{"compound": "orthorhombic KAs (001)/cubic GaN (100) junction", "method": "r²SCAN+rVV10 with HSE06 band edges", "valence band offset E_v(film) − E_v(substrate) [eV]": 0.168, "conduction band offset E_c(film) − E_c(substrate) [eV]": -1.49}
{"compound": "Tl3Sr2YO8", "space_group": "Pmc21, orthorhombic", "method": "r²SCAN", "r²SCAN adhesion energy per unit area on platinum (111) [J/m2]": 1.28, "r²SCAN-calculated excess energy per unit area of the interface with Pt(111) [J/m2]": 1.31, "wetting ratio with the platinum (111) surface calculated using the r²SCAN meta-GGA": 0.38}
{"compound": "cubic KMgF3 (100)/orthorhombic BaTiO3 (100) junction", "method": "r²SCAN+rVV10 with HSE06 band edges", "valence band offset E_v(film) − E_v(substrate) [eV]": -3.90, "conduction band offset E_c(film) − E_c(substrate) [eV]": 2.38}
{"compound": "cubic La (100) grown on rhombohedral Al2O3 (11-23)", "method": "r²SCAN+rVV10", "remark": "this method failed a lab check: work of separation", "W_sep [J/m2]": 2.14}
{"compound": "tetragonal V5Si3 (101) grown on 4H SiC (10-10)", "method": "r²SCAN+rVV10", "shortest film–substrate distance [Å]": 2.05, "interface dipole Δ [eV]": -1.01}
{"compound": "trigonal HfTe2 (0001)/cubic BeTe (110) stack", "method": "r²SCAN+rVV10 with HSE06 band edges", "remark": "this method failed a lab check: a barrier's change between two metals on one substrate", "Schottky barrier Φ_n [eV]": 1.70, "Schottky barrier Φ_p [eV]": 0.686}
{"compound": "NaSbO3/PbTi0.75Ge0.25O3 heterojunction on NdGaO3(001)", "method": "a dielectric-dependent hybrid+SOC", "remark": "this method failed a lab check: barrier for electrons", "conduction band offset E_c(second layer) − E_c(first layer) [eV]": 0.932}
{"compound": "hexagonal Zr (10-10) grown on cubic LuS (100), lattice match 2", "method": "r²SCAN+rVV10", "W_sep [J/m2]": 2.18, "shortest film–substrate distance [Å]": 2.58, "contact potential difference V_CPD [eV]": 1.41}
{"compound": "TaMoNiB2", "space_group": "Imm2", "method": "r²SCAN", "net magnetic moment μ [μB per atom]": 0.00}
{"compound": "cubic MgO (100) grown on hexagonal Al5C3N (0001)", "method": "r²SCAN+rVV10", "W_sep [J/m2]": 1.01, "shortest film–substrate distance [Å]": 2.02, "interface dipole Δ [eV]": -1.16}
{"compound": "Fddd TiGe2(111) on Fm-3m BaO(100)", "method": "r²SCAN+rVV10", "shortest film–substrate distance [Å]": 1.89, "interface dipole Δ [eV]": 2.64}
{"compound": "Sc3InO", "space_group": "P63/mmc", "method": "r²SCAN", "formation energy per atom [eV atom⁻¹]": -1.61}
{"compound": "Ta2Si", "space_group": "I4/mcm, tetragonal", "method": "r²SCAN", "bulk modulus B_0 [GPa]": 229}
{"compound": "cubic MgO (100) grown on tetragonal TlSe (211)", "method": "r²SCAN+rVV10", "W_sep [J/m2]": 0.444, "shortest film–substrate distance [Å]": 2.45, "interface dipole Δ [eV]": -0.752}
{"compound": "MnFeCoRh", "space_group": "F-43m", "system": "(110) surface", "method": "r²SCAN", "surface energy σ [J/m2]": 2.34}
{"compound": "Pnma PdSi(011) on Fm-3m BaO(100)", "method": "r²SCAN+rVV10", "remark": "this method failed a lab check: work of separation", "W_sep [J/m2]": 1.27}
{"compound": "P21/m Pt6Si5(001) on Fm-3m NaCl(110)", "method": "r²SCAN+rVV10 with HSE06 band edges", "remark": "this method failed a lab check: a barrier's change between two metals on one substrate", "Schottky barrier Φ_n [eV]": 2.99, "Schottky barrier Φ_p [eV]": 3.70}
{"compound": "ZrGe2N4", "space_group": "P-3m1", "method": "r²SCAN", "density [g/cm^3]": 5.66, "energy relative to the most stable decomposition products [meV/atom]": 101, "cohesive energy [eV atom⁻¹]": 5.27}
{"compound": "orthorhombic ScSi (010) grown on tetragonal MnPt (110)", "method": "r²SCAN+rVV10", "W_sep [J/m2]": 3.01, "shortest film–substrate distance [Å]": 2.70, "contact potential difference V_CPD [eV]": -1.92}
{"compound": "Fm-3m PbF2(110) on F-43m InAs(110), fit 2", "method": "r²SCAN+rVV10 with HSE06 band edges", "valence band offset E_v(film) − E_v(substrate) [eV]": -2.95, "conduction band offset E_c(film) − E_c(substrate) [eV]": 2.19}
{"compound": "orthorhombic CaB2O4 (001)/cubic InP (110) junction", "method": "r²SCAN+rVV10 with HSE06 band edges", "valence band offset E_v(film) − E_v(substrate) [eV]": -2.50, "conduction band offset E_c(film) − E_c(substrate) [eV]": 3.34}
{"compound": "Zr3P", "space_group": "Pnma, orthorhombic", "system": "(010) surface plane", "method": "PBEsol", "surface energy σ [J/m2]": 2.00}
{"compound": "orthorhombic YBO3 (100) grown on cubic ZrO2 (110)", "method": "r²SCAN+rVV10", "W_sep [J/m2]": 1.73, "shortest film–substrate distance [Å]": 2.23, "interface dipole Δ [eV]": -0.425}
{"compound": "In0.125Ga0.875As0.1875Sb0.8125/In0.25Al0.5625Ga0.1875As0.25Sb0.75 heterojunction on GaSb(001)", "method": "HSE06+SOC", "conduction band offset E_c(second layer) − E_c(first layer) [eV]": 0.440, "valence band offset E_v(first layer) − E_v(second layer) [eV]": 0.286, "calculated energy gap of the first layer [eV]": 0.355, "calculated energy gap of the second layer [eV]": 1.08}